First-principles data

When Y$_{2}$Pd$_{2}$Pt$_{4}$B (I4/mmm) is calculated with r2SCAN meta-GGA, the permittivity at 633 nm (ε1) is 8.4 and the permittivity at 633 nm (ε2) is 24.

We ran r2SCAN meta-GGA on Y$_{2}$Co$_{12}$As$_{7}$ (P$\bar{6}$) and found that its volume is 13.3 Å³ per atom.

We ran r2SCAN meta-GGA on Rb2Na(CO3)2 (R-3m) and found that its quadrupole coupling size (O) is 6.02 MHz and its highest NQR line (O) is 1.77 MHz.

We ran r²SCAN+U on Bi$_{2}$FeGaO$_{6}$ (P1) and found that its volume is 13.4 Å³ per atom.

We ran r²SCAN+U on CuNiAlF$_{6}$ (P$\bar{3}$1c) and found that its formation energy is -2.67 eV per atom.

We ran r2SCAN meta-GGA on LaMn$_{2}$SiC (Cmcm) and found that its resistivity times mean free path along worst axis is 113 ×10⁻¹⁶ Ω m².

We ran r2SCAN meta-GGA on TaMo$_{2}$B$_{2}$ (P4/mbm) and found that its interband ε2 (0.5 eV) is 70, its interband ε2 (0.75 eV) is 46, its interband ε2 (1 eV) is 36, its interband ε2 (1.25 eV) is 35, its interband ε2 (1.5 eV) is 26 and its interband ε2 (2 eV) is 19.

When C$_{10}$H$_{13}$NO$_{6}$ (P1) is calculated with r²SCAN+rVV10, the shear modulus is 7.4 GPa, the Young's modulus is 19.3 GPa, the Poisson ratio is 0.31, the density is 1.56 g/cm³, the hydrostatic bulk modulus is 14.3 GPa and the universal anisotropy index is 3.7.

We ran r2SCAN meta-GGA on Ag$_{4}$AuZn$_{4}$ (I4/mmm) and found that its formation energy is -0.05 eV per atom.

When KNpVCl$_{6}$ (P$\bar{3}$1c) is calculated with r²SCAN+U+rVV10, the computed band gap is 1.90 eV.

When BaNiGa (P2$_{1}$3) is calculated with r2SCAN meta-GGA, the states at the Fermi level is 0.71 per eV per atom.

We ran r²SCAN+U on LiPbPuCl$_{6}$ (P$\bar{3}$1c) and found that its site moments (Pu) is 4.72 μB.

When delafossite CoPdO2 (R-3m) is calculated with r²SCAN+U, the mean Bader basin volume (Co) is 7.0 Å³, the mean Bader basin volume (Pd) is 15.7 Å³ and the mean Bader basin volume (O) is 9.2 Å³.

When Na$_{2}$AgRhBr$_{6}$ (R3) is calculated with r²SCAN+rVV10 shifted to the HSE06 gap, the computed onset above band gap is 0.33 eV, the onset of direct absorption at 10 per μm is 2.84 eV, the direct absorption at 589 nm is 0.00 per μm and the efficiency of an ideal solar cell 0.5 μm thick by direct absorption is 9.3 %.

When WO$_{3}$ (P6$_{3}$/mcm) is calculated with r2SCAN meta-GGA, the bulk modulus is 144 GPa. In the lab, WO3 (P21/c) shows a bulk modulus of 27 GPa.

When Cs$_{2}$CO$_{3}$ (Pnma) is calculated with r2SCAN meta-GGA, the field gradient Vzz (C) is 3.05 ×10²¹ V/m² and the field gradient's asymmetry (C) is 0.02.

We ran r²SCAN+rVV10 on LaBiS$_{3}$ (P2$_{1}$/m) and found that its shear modulus is 26.7 GPa, its Young's modulus is 70.4 GPa, its Poisson ratio is 0.32, its density is 5.68 g/cm³, its hydrostatic bulk modulus is 63.5 GPa and its universal anisotropy index is 1.0.

When CaLaGa (P63/mmc) is calculated with r2SCAN meta-GGA, the states at the Fermi level per eV per atom of its element (Ca 3d) is 0.052, the states at the Fermi level per eV per atom of its element (La 5d) is 0.15, the states at the Fermi level per eV per atom of its element (La 4f) is 0.019, the states at the Fermi level per eV per atom of its element (Ga 4s) is 0.003 and the states at the Fermi level per eV per atom of its element (Ga 4p) is 0.086.

We ran HSE06 hybrid DFT on Sn3P4 (R-3m) and found that its computed band gap is 0.00 eV.

When CsMoO(P2O7) (P21/c) is calculated with r²SCAN+U, the shear modulus is 22.7 GPa, the Young's modulus is 56.8 GPa, the Poisson ratio is 0.25, the density is 3.76 g/cm³, the hydrostatic bulk modulus is 37.0 GPa and the universal anisotropy index is 0.85.

We ran r2SCAN meta-GGA on Mn$_{4}$Co$_{8}$Al$_{3}$Ge (R$\bar{3}$m) and found that its states at the Fermi level is 0.42 per eV per atom.

We ran r²SCAN+rVV10 on NpBr$_{2}$Cl$_{3}$ (Imm2) and found that its mean Bader basin volume (Np) is 17.8 Å³, its mean Bader basin volume (Br) is 40.0 Å³ and its mean Bader basin volume (Cl) is 33.6 Å³.

We ran r2SCAN meta-GGA on CaNiSiN (P4/nmm) and found that its formation energy is -1.01 eV per atom.

We ran HSE06 hybrid DFT on K2TiSe3 (C2/c) and found that its computed least direct gap is 1.81 eV and its computed band gap with spin-orbit coupling is 1.75 eV.